DFT results

SevenNet-0 (machine-learned potential) run on Sr2MgSO6 (Fm-3m) (remark: without LO-TO splitting) finished: highest phonon wavenumber at q = 0 (without LO–TO splitting) = 881 1/cm
DFT-PBEsol run on HfTa2CrC4 (C2/m) (remark: without LO-TO splitting) finished: highest phonon wavenumber at q = 0 (without LO–TO splitting) = 742 1/cm
MACE-MPA-0 (machine-learned potential) run on Fe2AgGa3 (P4/mmm) (remark: doubtful: it relaxed to a cell whose proportions differ from the given one's by over 8%; without LO-TO splitting) finished: highest phonon wavenumber at q = 0 (without LO–TO splitting) = 213 1/cm
PET-OMat-S (machine-learned potential) run on InCuGeS3 (Ama2) (remark: without LO-TO splitting) finished: highest phonon wavenumber at q = 0 (without LO–TO splitting) = 284 1/cm
DFT-r2SCAN run on AgCd2AlTe4 (I-42m) (remark: without LO-TO splitting) finished: highest phonon wavenumber at q = 0 (without LO–TO splitting) = 300 1/cm
DFT-PBEsol run on HfW3C2N2 (R-3m) (remark: without LO-TO splitting) finished: highest phonon wavenumber at q = 0 (without LO–TO splitting) = 658 1/cm
PET-OMat-S (machine-learned potential) run on In2SbSe (R-3m) (remark: without LO-TO splitting) finished: highest phonon wavenumber at q = 0 (without LO–TO splitting) = 113 1/cm
SevenNet-l3i5 (machine-learned potential) run on MgIrCuZn (Pmmm) (remark: doubtful: it relaxed to a cell whose proportions differ from the given one's by over 8%; without LO-TO splitting) finished: highest phonon wavenumber at q = 0 (without LO–TO splitting) = 298 1/cm
PET-MAD-S 1.6 (machine-learned potential) run on Zn2In2GaGe (P1) (remark: doubtful; without LO-TO splitting) finished: highest phonon wavenumber at q = 0 (without LO–TO splitting) = 177 1/cm
DFT-PBEsol run on HgTaNi2 (P4/mmm) (remark: without LO-TO splitting) finished: highest phonon wavenumber at q = 0 (without LO–TO splitting) = 223 1/cm
MACE-MPA-0 (machine-learned potential) run on BaMnBi2O8 (C2/m) (remark: without LO-TO splitting) finished: highest phonon wavenumber at q = 0 (without LO–TO splitting) = 598 1/cm
PET-OMat-S (machine-learned potential) run on LaNi4In (Cmmm) (remark: without LO-TO splitting) finished: highest phonon wavenumber at q = 0 (without LO–TO splitting) = 273 1/cm
PET-OMat-S (machine-learned potential) run on Mn2Pd3Al (P4mm) (remark: without LO-TO splitting) finished: highest phonon wavenumber at q = 0 (without LO–TO splitting) = 277 1/cm
DFT-PBEsol run on Ta4Al23 (P6_3/mmc), with the lattice vectors of V4Al23 (remark: without LO-TO splitting) finished: highest phonon wavenumber at q = 0 (without LO–TO splitting) = 482 1/cm
DFT-PBEsol run on NiRhTe (F-43m) (remark: without LO-TO splitting) finished: highest phonon wavenumber at q = 0 (without LO–TO splitting) = 229 1/cm
vdW-DF run on CoAgSn2 (P-3m1) (remark: without LO-TO splitting) finished: highest phonon wavenumber at q = 0 (without LO–TO splitting) = 181 1/cm